Simulation summary

Q: What does rev-vdW-DF2 give for vacancy-ordered double perovskite cesium hexabromopalladate?
A: The net magnetization is 0.00 Bohr magnetons per atom.

Task: estimate the a calculation of effective masses (r2SCAN on HSE06's structure, without spin-orbit coupling) result for tetragonal Li2Zn4O5 (space group I-4).
Answer: effective hole mass mh* along the direction of smallest mass 1.94 m_e, hole effective mass in the heaviest direction 2.11 m_e, VB1–VB2 splitting at the VBM 0.00 eV, minimum interband spacing to the next-higher band over near-edge electron states 4.92 eV and minimum splitting between the top two valence bands near the VBM 0.00 eV

Q: What does r2SCAN meta-GGA give for Yb2InPb2 (space group P4/mbm)?
A: The net magnetization is 0.00 Bohr magnetons per atom.

Task: estimate the r2SCAN meta-GGA result for trigonal CsCu3O2 (space group P-3m1).
Answer: formation energy from the elements -0.82 eV per atom

Task: estimate the r2SCAN+rVV10 result for cubic Ra3PbO (space group Pm-3m).
Answer: average volume per atom 35.8 Å³/atom

Task: estimate the r2SCAN+rVV10 with independent particles and HSE06's gap result for orthorhombic Ba2OI2 (space group Ibam).
Answer: high-frequency dielectric constant ε∞ in the independent-particle approximation 3.72, V-number 28.4, variation of the optical absorption onset with polarisation 0.29 eV, maximum theoretical power conversion efficiency (PCE) of a solar absorber layer 500 nm thick 0.0 % and α(589 nm) 0.00 per μm

Q: What does r2SCAN+rVV10 give for cubic ScIn2GaCl6 (space group Fm-3m)?
A: The average effective mass of the heavier carrier is 0.69 m_e and the ⟨m*⟩(heavier carrier)/⟨m*⟩(lighter carrier) is 1.08.

Q: What does r2SCAN+rVV10 give for hexagonal La2PdAs2 (space group P63/mmc)?
A: The average volume per atom is 25.1 Å³/atom.